single Rh atom on free-standing monolayer 1H-WS2 with a V_WS6 vacancy complex (one W and its six S neighbours missing)
functional: r2SCAN+rVV10
remark: this method missed its lab check; the empty opening is metastable
E_ads at the most favorable site, referenced to the isolated atom, positive for binding: 7.01 eV
lowest-energy-site energy with respect to bulk rhodium: -1.22 eV
lowest-energy-site energy with respect to an adatom on the pristine monolayer: -4.33 eV

amorphous InGaZnO_x (In/Ga/Zn molar ratio 3/2/1), In atom (neighbours O at 2.06, 2.08, 2.12, 2.54 and 2.54 Å; H at 1.74 Å; nearest metal Zn at 3.03 Å; 1.74 Å from the defect) at interstitial H (charge -1; as H on metal; nearest metals In at 1.7 Å, In at 2.0 Å, Ga at 2.6 Å, Ga at 2.7 Å and Ga at 3.5 Å)
functional: LAK on r2SCAN geometries
remark: such values missed their lab check, which had only other elements; a learned potential made the glass; usually not the lowest form at this charge
nuclear quadrupole interaction constant C_Q(¹¹⁵In): -263 MHz
electric field gradient asymmetry parameter: 0.79

Si(100)-(2×1), with one H on each dimer atom, then modified (H replaced by F: 6.8 per nm²), recoil ejection of SiF from the surface, kick along the outward normal to the group SiF as a whole, which has 3 Si-Si bonds to the surface and whose Si lies 1.51 Å below the highest atom, 1.18 nm² cell at 0 K, one trajectory after a recoil of 8.461 eV
functional: r2SCAN molecular dynamics
ΔE_pot at 103.52 fs: 6.53 eV
ΔE_pot at 129.67 fs: 6.71 eV

Cl-terminated m-HfO2(-111) (9.2 Cl nm⁻²), reaction HfH* + Cl* + H2(g) → HfH2* + HCl(g) at a top Hf atom (originally bonded to 4 O and 3 Cl), 1.31 nm² cell
functional: rev-vdW-DF2//r2SCAN+rVV10
remark: not checked against measurements; includes the strain of a crowded layer; may include a rearrangement of the surface
ligand-uptake reaction energy: 0.96 eV

amorphous InGaZnO4 with a low mass density of 4.75 g cm⁻³, In atom (bonded to 5 O; 3.98 Å from the defect) at an O vacancy holding two H (charge +2; as one H on metal and a hydroxyl; the missing O was bonded to 1 In, 1 Ga and 1 Zn; nearest metals Ga at 1.8 Å, In at 2.1 Å, Zn at 2.6 Å, Ga at 3.1 Å and Zn at 3.8 Å)
functional: LAK on r2SCAN geometries
remark: such values missed their lab check, which had only other elements; a learned potential made the glass
nuclear quadrupole interaction constant C_Q(¹¹⁵In): 418 MHz

gaseous BH2
functional: ωB97M-V//PBE0-D3(BJ)
spin multiplicity 2S+1 of the electronic ground state: 2

sulfur on Ni sites in the NiAl(110) / Si-terminated 3C-SiC(111) coincidence interface, one solute atom per 1.16 nm², matched at 10:14 surface cells, rotated by 10.9°, SiC strained by 1.4% and -0.6%
functional: r²SCAN
remark: not checked against measurements; an idealized interface, with no sites tried inside the SiC
minimum segregation energy over all sites, relative to a substitutional site in bulk NiAl (negative if bound): -2.49 eV

amorphous In-Ga-Zn oxide (In:Ga:Zn = 1:2:1), Zn atom (bonded to 4 O; 3.64 Å from the defect) at an O vacancy (charge +2; the missing O was bonded to 1 In, 1 Ga and 1 Zn; nearest metals Zn at 2.1 Å, Ga at 2.7 Å, In at 2.9 Å, Zn at 3.4 Å and Ga at 3.5 Å)
functional: r²SCAN
remark: not checked against measurements; a learned potential made the glass; includes a lasting rearrangement of the glass; without the cell's charged background, about 0.2 eV higher per unit of positive charge; with the core hole its sign may differ
initial-state Zn 1s core-level binding energy shift relative to the Zn average in the defect-free film: 0.47 eV
initial-state contribution to the Zn 1s binding energy shift, referenced to the same atom with no defect present: 0.12 eV

clean anatase TiO2(101) surface, surface Ti atom (bonded to 5 O, and to O of the adsorbate; 0.7 Å below the adsorbate-free surface's top heavy atom) beside intact adsorbed HCOOH, coverage 0.86 per nm²
functional: HSE06 ΔSCF on r2SCAN+rVV10 geometries
remark: its calibration, in a metal, may not carry over; less sure for a transition metal in a compound
Ti 2p3/2 binding energy (referenced to the vacuum level of the adsorbate-free surface, calibrated to one measured line): 463.83 eV

amorphous Si28B6P4O75 (BPSG, 3 B : 2 P : 14 Si), reaction Si-O + H2O → Si-OH + H-O of one molecule with one Si-O bond, at one 1.61 Å bond picked as typical, with the attacked Si bonded to 4 O, and the leaving O to 2 Si at an angle of 144° to the bond
functional: transition-state theory on r2SCAN+rVV10
remark: not checked against measurements; the glass is a bond-switching model; other bonds change too; may be several orders of magnitude too high; includes the molecule's move from another atom, where it may react more easily; no tunnelling or back reaction
common logarithm of the rate constant in s⁻¹ at T = 25 °C, given a molecule neighboring the bond: -20.7

α-Al2O3 (R-3c, #167), point defect In(Al), charge -1, spin 1/2, about C3 symmetry, nucleus: O with 3 Al at 1.80 to 1.90 Å and 1 In at 2.10 Å, 2.1 Å from the atom with the most spin, mean of 3 alike
functional: PBEsol on HSE06 geometries
remark: this charge is never the stable one
isotropic part of the ¹⁷O hyperfine tensor: -133 MHz
¹⁷O dipolar hyperfine coupling T (A∥ = a_iso + 2T): -14.4 MHz
net spin within the atom's Voronoi cell: 0.102 electrons

B2H6 precursor or reactant on an unpassivated β-Ga2O3(010) surface, coverage 0.73 per nm², intact
functional: rev-vdW-DF2//r2SCAN+rVV10
remark: not checked against measurements; the surface is metastable, as it has a lower form; at best metastable, as a reacted form is lower in r2SCAN+rVV10
adsorption energy, negative when adsorption is favourable: -0.59 eV

α-quartz SiO2 (P3221, #154), Al(Si)–Ge(Si), charge 0, spin 1/2, about C1 symmetry, nucleus: Ge with 4 O at 1.71 to 1.80 Å, part of the defect, 1.8 Å from the atom with the most spin
functional: HSE06
remark: HSE06, which gave the structure, may spread the hole too far; the isotropic part lacks core polarization
⁷³Ge A-tensor principal component with the smallest absolute value: 15.2 MHz
⁷³Ge A-tensor principal component (second largest in magnitude): 15.5 MHz
largest-magnitude principal value of the ⁷³Ge hyperfine tensor: 16.3 MHz

free-standing rock-salt (Fm-3m) MgO(110) slab with 10 cation layers, 2×2 cell, with 1 × (3 O replaced by 2 N) on each face per 50 Å² cell
functional: r2SCAN+rVV10
remark: not checked against measurements; the k-mesh can miss a band edge
electron affinity measured from the bulk E_C to the mean of the two surface vacuum levels: -0.07 eV

GaN (wurtzite), Be content 16.7% and Sn content 16.7% of cation sites, stress-free, one quasi-random Ga32Be8Sn8N48 cell
functional: r²SCAN
remark: the same calculation in r2SCAN+rVV10 missed its lab check
high-frequency relative permittivity ε_∞ perpendicular to c: 5.73
electronic contribution-only relative permittivity ε_∞,33, 3 ∥ c: 5.94

Mn diffusion along the coincidence interface of Cu(111) with N-terminated TiN(111), matched at 4:3 surface cells, rotated by 30°, TiN strained by -2.4% and -2.4%
functional: PBEsol
remark: the same calculation in r2SCAN missed its lab check; an idealized interface
Q ∥ [-101] (incl. any defect formation): 1.45 eV
Q ∥ [1-21] (incl. any defect formation): 1.45 eV
activation energy difference relative to bulk diffusion, along the easiest direction: -0.58 eV
minimum Q_gb plus segregation energy, relative to lattice diffusion: -1.37 eV